Calculated properties

formula	case	method	remark	shortest O–Rh bond length between adsorbate and surface [angstrom]	O–O bond distance in the adsorbate [angstrom]
O2 adsorbed on the Rh(211) surface precovered with 16.9 × 10^14 O atoms/cm²	1.07 nm² cell	rev-vdW-DF2	the surface itself rearranges; the layer rearranges into a higher form than its reference, and a lower one may exist; the layer has a lower arrangement that the search missed; may include a further rebuilding of the surface; the layer is metastable	1.92	1.34